r2SCAN ΔSCF on r2SCAN+rVV10 geometries predicts that a C atom (bonded to 2 H, C and I) of intact adsorbed EtI on hydroxylated m-ZrO2(-111) slab with 4.5 bridge-bonded OH per nm² of surface (adsorbate coverage of 0.75 per nm²) (remark: not checked against measurements) has a core-level C 1s binding-energy shift (relative to C bonded to 2 H, C and I in gaseous EtI) of -0.96 eV, an initial-state part of the C 1s shift (relative to C bonded to 2 H, C and I in gaseous EtI) of 0.34 eV and a final-state (screening) part of the C 1s shift (relative to C bonded to 2 H, C and I in gaseous EtI) of -1.30 eV.
transition-state theory on rev-vdW-DF2//r2SCAN+rVV10 predicts that the etch step (*NH)(*O)Si(OH)2 + H2O(g) + H2O(g) → (*O)Si(OH)3 + *NH2 + H2O(g) (H2O breaking the Si-N back bond, with a second H2O as the proton's relay; once the site has reacted with 1 H2O) on a-Si2N2O with coverages of 1.7 nm⁻² for NH2, 3.4 nm⁻² for OH and 3.4 nm⁻² for NH (Si site with initial Si-O bond lengths of 1.62, 1.63 and 1.66 Å and Si-N of 1.71 Å, cleavage of the 1.71 Å bond, 1.18 nm² surface cell) (remark: r2SCAN+rVV10 missed its lab check on barriers; a higher saddle may lie on the way; its edge-sharing tetrahedra may be unusually reactive; one patch of a glass that a learned potential made; one site of one small amorphous model; the products lie above the transition state; the surface is metastable, as it has a lower form) has a log10 of the forward rate constant (s⁻¹) at 25 °C, starting from the adsorbed reactant of -20.5, a log10 of the forward rate constant (s⁻¹) at 250 °C, starting from the adsorbed reactant of -6.6 and a log10 of the forward rate constant (s⁻¹) at 600 °C, starting from the adsorbed reactant of 0.7.
r2SCAN meta-GGA predicts that an added Ta atom in a-Ru70Ta30 (initially placed in the largest voids and relaxed, averaged over sites) (remark: this method missed its lab check; a learned potential made the glass; other atoms move most in some hops; single hops understate the barrier to diffusion) has a lowest single-hop migration barrier of 1.89 eV.
RPBE//rev-vdW-DF2 predicts that the reaction Ru(C6H6)(tmm)* → Ru(CH2C(CH)CH2)(C6H6)* + H* on Ru(0001) precovered with 10.1 H per nm² (1.59 nm² cell, tmm: trimethylenemethane) (remark: the search may have missed a lower arrangement of the layer; any barrier to entering the layer is left out) has an E_a,app (from the gas-phase reactant) of 0.83 eV.